Task: estimate the DFT-r2SCAN result for IrZn3 [P63/mmc].
Answer: EFG tensor eigenvalue V_zz for Ir -3.75 ×10²¹ V/m², Ir-site field-gradient asymmetry parameter 0.00, Ir NQCC (absolute value) 74.0 MHz and highest NQR transition frequency for Ir 37.0 MHz

Q: What does DFT-r2SCAN give for V5Pd4Pt [P4/mmm]?
A: The EFG tensor eigenvalue V_zz for Pt is -0.59 ×10²¹ V/m² and the Pt-site field-gradient asymmetry parameter is 0.00.

Q: What does DFT-r2SCAN give for MgAu4Al3 [I4/mmm]?
A: The EFG tensor eigenvalue V_zz for Au is -2.24 ×10²¹ V/m² and the Au-site field-gradient asymmetry parameter is 0.91.

Task: estimate the DFT-r2SCAN result for AuSbAs2 [C2/m].
Answer: EFG tensor eigenvalue V_zz for Au 13.9 ×10²¹ V/m², Au-site field-gradient asymmetry parameter 0.68, Au NQCC (absolute value) 184 MHz and highest NQR transition frequency for Au 98.7 MHz

Q: What does DFT-r2SCAN give for WTcIr2 [Cmcm]?
A: The EFG tensor eigenvalue V_zz for Ir is -7.83 ×10²¹ V/m², the Ir-site field-gradient asymmetry parameter is 0.60, the Ir NQCC (absolute value) is 155 MHz and the highest NQR transition frequency for Ir is 81.8 MHz.

Q: What does DFT-r2SCAN give for SrRhIr [Imma]?
A: The EFG tensor eigenvalue V_zz for Ir is -12.4 ×10²¹ V/m², the Ir-site field-gradient asymmetry parameter is 0.20, the Ir NQCC (absolute value) is 246 MHz and the highest NQR transition frequency for Ir is 124 MHz.

Q: What does DFT-r2SCAN give for Ca2RuIrSi2 [P-4m2]?
A: The EFG tensor eigenvalue V_zz for Ru is 5.48 ×10²¹ V/m².

Q: What does DFT-r2SCAN give for YSc2Ir [Pnma]?
A: The EFG tensor eigenvalue V_zz for Ir is 29.8 ×10²¹ V/m², the Ir-site field-gradient asymmetry parameter is 0.00, the Ir NQCC (absolute value) is 588 MHz and the highest NQR transition frequency for Ir is 294 MHz.

Q: What does DFT-r2SCAN give for La6Y5Mg [Immm]?
A: The EFG tensor eigenvalue V_zz for Mg is 0.50 ×10²¹ V/m², the Mg-site field-gradient asymmetry parameter is 0.06, the Mg NQCC (absolute value) is 2.40 MHz and the highest NQR transition frequency for Mg is 0.720 MHz.

Q: What does r2SCAN+rVV10 give for AuSnGeTe3 [P21/m]?
A: The EFG tensor eigenvalue V_zz for Au is -24.6 ×10²¹ V/m², the Au-site field-gradient asymmetry parameter is 0.88, the Au NQCC (absolute value) is 326 MHz and the highest NQR transition frequency for Au is 183 MHz.

Q: What does DFT-r2SCAN give for UIr3 [Pm-3m]?
A: The EFG tensor eigenvalue V_zz for Ir is -8.61 ×10²¹ V/m², the Ir-site field-gradient asymmetry parameter is 0.00, the Ir NQCC (absolute value) is 170 MHz and the highest NQR transition frequency for Ir is 85.0 MHz.

Task: estimate the DFT-r2SCAN result for Mg4PtAu2 [R-3m].
Answer: EFG tensor eigenvalue V_zz for Au -6.27 ×10²¹ V/m², Au-site field-gradient asymmetry parameter 0.00, Au NQCC (absolute value) 83.0 MHz and highest NQR transition frequency for Au 41.5 MHz

Q: What does r2SCAN+rVV10 give for YAuSnSe3 [Pnma]?
A: The EFG tensor eigenvalue V_zz for Au is -33.9 ×10²¹ V/m², the Au-site field-gradient asymmetry parameter is 0.29, the Au NQCC (absolute value) is 449 MHz and the highest NQR transition frequency for Au is 227 MHz.

Task: estimate the r2SCAN+rVV10 result for YHgTe2 [P-1].
Answer: EFG tensor eigenvalue V_zz for Hg -60.8 ×10²¹ V/m², Hg-site field-gradient asymmetry parameter 0.15, Hg NQCC (absolute value) 569 MHz and highest NQR transition frequency for Hg 286 MHz

Task: estimate the r2SCAN+rVV10 result for LaIrSb2 [Cmmm].
Answer: EFG tensor eigenvalue V_zz for La 3.12 ×10²¹ V/m², La-site field-gradient asymmetry parameter 0.32, La NQCC (absolute value) 15.6 MHz, highest NQR transition frequency for La 3.30 MHz, EFG tensor eigenvalue V_zz for Ir 37.2 ×10²¹ V/m² and Ir-site field-gradient asymmetry parameter 0.40

Task: estimate the DFT-r2SCAN result for CaMgAuAl [Cmc21].
Answer: EFG tensor eigenvalue V_zz for Au 22.7 ×10²¹ V/m², Au-site field-gradient asymmetry parameter 0.17, Au NQCC (absolute value) 301 MHz and highest NQR transition frequency for Au 151 MHz

Task: estimate the DFT-r2SCAN result for Y2IrPdSi4 [Amm2].
Answer: EFG tensor eigenvalue V_zz for Ir -3.39 ×10²¹ V/m², Ir-site field-gradient asymmetry parameter 0.32, Ir NQCC (absolute value) 67.0 MHz and highest NQR transition frequency for Ir 34.0 MHz

Task: estimate the DFT-r2SCAN result for TaPd2Pt [I-4m2].
Answer: EFG tensor eigenvalue V_zz for Pt -2.12 ×10²¹ V/m² and Pt-site field-gradient asymmetry parameter 0.00

Q: What does DFT-r2SCAN give for La4CoPt [C2/c]?
A: The EFG tensor eigenvalue V_zz for Pt is -7.40 ×10²¹ V/m² and the Pt-site field-gradient asymmetry parameter is 0.37.

Q: What does DFT-r2SCAN give for La8CoNi2Ir [P2/m]?
A: The EFG tensor eigenvalue V_zz for Ir is 25.1 ×10²¹ V/m², the Ir-site field-gradient asymmetry parameter is 0.71, the Ir NQCC (absolute value) is 495 MHz and the highest NQR transition frequency for Ir is 267 MHz.

Task: estimate the DFT-r2SCAN result for La4Ni3Pt [Pmm2].
Answer: EFG tensor eigenvalue V_zz for Pt 20.4 ×10²¹ V/m² and Pt-site field-gradient asymmetry parameter 0.03

Task: estimate the DFT-r2SCAN result for LaAu3F12 [R-3c].
Answer: EFG tensor eigenvalue V_zz for Au -19.3 ×10²¹ V/m² and Au-site field-gradient asymmetry parameter 0.14

Task: estimate the DFT-r2SCAN result for FeAuZn [P4/nmm].
Answer: EFG tensor eigenvalue V_zz for Au -2.71 ×10²¹ V/m², Au-site field-gradient asymmetry parameter 0.00, Au NQCC (absolute value) 35.9 MHz and highest NQR transition frequency for Au 17.9 MHz

Q: What does DFT-r2SCAN give for CaPtGe2 [Cmcm]?
A: The EFG tensor eigenvalue V_zz for Pt is -11.0 ×10²¹ V/m² and the Pt-site field-gradient asymmetry parameter is 0.21.

Q: What does r2SCAN+rVV10 give for KAu2AsS4 [I222]?
A: The EFG tensor eigenvalue V_zz for Au is -46.4 ×10²¹ V/m² and the Au-site field-gradient asymmetry parameter is 0.18.

Q: What does r2SCAN+rVV10 give for PbSnSe2 [P4/mmm]?
A: The EFG tensor eigenvalue V_zz for Pb is 0.19 ×10²¹ V/m² and the Pb-site field-gradient asymmetry parameter is 0.00.

Q: What does DFT-r2SCAN give for Ti3Rh2Pt [P4/mmm]?
A: The EFG tensor eigenvalue V_zz for Pt is -6.35 ×10²¹ V/m² and the Pt-site field-gradient asymmetry parameter is 0.00.

Q: What does DFT-r2SCAN give for Ba2Pt2In [Immm]?
A: The EFG tensor eigenvalue V_zz for Pt is 26.0 ×10²¹ V/m² and the Pt-site field-gradient asymmetry parameter is 0.68.

Q: What does r2SCAN+rVV10 give for RbHg2Se2I [Cmcm]?
A: The EFG tensor eigenvalue V_zz for Hg is -64.5 ×10²¹ V/m² and the Hg-site field-gradient asymmetry parameter is 0.13.

Q: What does DFT-r2SCAN give for La2Sn [I4/mmm]?
A: The EFG tensor eigenvalue V_zz for Sn is 0.54 ×10²¹ V/m² and the Sn-site field-gradient asymmetry parameter is 0.03.

Q: What does DFT-r2SCAN give for NiPdPtZn [I-4m2]?
A: The EFG tensor eigenvalue V_zz for Pt is 9.14 ×10²¹ V/m² and the Pt-site field-gradient asymmetry parameter is 0.00.

Task: estimate the DFT-r2SCAN result for ErIrGe [Pnma].
Answer: EFG tensor eigenvalue V_zz for Ir 13.9 ×10²¹ V/m², Ir-site field-gradient asymmetry parameter 0.96, Ir NQCC (absolute value) 275 MHz and highest NQR transition frequency for Ir 157 MHz